| compound | space group | theory | remark | result | experiment |
|---|---|---|---|---|---|
| V4TiMnO12 | C2, No. 5 | r²SCAN+U | - | elastic constant C46 -2.9 GPa | - |
| Sc5P4O | I4, No. 79 | DFT-r2SCAN | metallic, and in good metals electrons carry most of the heat | Pugh's ratio B/G 1.47; compressional wave velocity 7.22 km s⁻¹; transverse sound velocity 4.31 km s⁻¹; average sound velocity 4.77 km s⁻¹; Debye temperature θD 547 K; κL,min 1.3 W/(m·K) | - |
| ZnRhNiZr | F-43m, No. 216 | DFT-r2SCAN | - | wavelength at the reflectance minimum 660 nm; reflectivity at the dip wavelength 37 % | - |
| Co5Fe7Y | Imm2, No. 44 | DFT-r2SCAN | - | plasma energy ħω_p 4.12 eV; root-mean-square Fermi velocity 3.70 ×10⁵ m/s; figure of merit ρ0λ 14.6 ×10⁻¹⁶ Ω m²; smallest intraband plasma frequency 3.94 eV; maximum Drude plasma frequency 4.42 eV; ρλ along the most favorable axis 12.8 ×10⁻¹⁶ Ω m² | - |
| KNi2(SeO4)2(OH)·H2O | Cm, No. 8 | r²SCAN+U | - | electron density-of-states effective mass 0.59 m_0; effective density of states in the conduction band at room temperature 1.1e+19 cm⁻³; spacing of the two lowest conduction bands in the spin channel of the CBM 0.43 eV; effective mass of holes 5.0 m_0; hole DOS effective mass 5.5 m_0; NV (300 K) 3.3e+20 cm⁻³ | - |
| La5HgTe4 | I4/m | r²SCAN+rVV10 | - | small-sphere absorption in water over the 400–700 nm range 21 μm²/μm³; small-sphere absorption in water over the 700–1350 nm range 12 μm²/μm³ | - |
| Pd2Rh2Ni | P-3m1, No. 164 | DFT-r2SCAN | - | width of the photon-energy range with hyperbolic dispersion 0.00 eV; average interband contribution to Im(ε) in the 800–2500 nm range 62 | - |
| Mg2HfZn9 | R-3m | DFT-r2SCAN | - | atomic volume 16 Å³/atom | - |
| AuSrBaSi3 | Fmmm, No. 69 | DFT-r2SCAN | - | theoretical VBM–CBM gap 0.0 eV | - |
| Sn2Na2S3 | Cm, No. 8 | r²SCAN+rVV10 | - | bandgap pressure coefficient αP -143 meV/GPa; theoretical hydrostatic deformation potential of the gap (dE_g/dlnV) 3.56 eV; theoretical direct-gap volume deformation potential aV 3.52 eV; incompressibility K 24.8 GPa | - |
| titanium(III) oxyfluoride (TiOF) | Pmmn, No. 59 | r²SCAN+U+rVV10 | - | E_hull 21 meV/atom; theoretical density 4.07 g cm⁻³ | TiOF (rutile, P42/mnm): density = 4.22 g/cm³ (X-ray density, X-ray cell) |
| TlAlI4 | P21/c | r²SCAN+rVV10 shifted to the HSE06 gap | - | direct-transition absorption onset at α = 1 × 10⁴ cm⁻¹ 4.43 eV; theoretical onset energy in excess of the band gap Eg 0.16 eV; direct-transition absorption onset at α = 10 × 10⁴ cm⁻¹ 4.60 eV; optical absorption coefficient for vertical transitions at a wavelength of 589 nm 0.00 per μm; ideal solar cell efficiency η (thickness L = 0.5 μm, direct absorption) 0.0 % | - |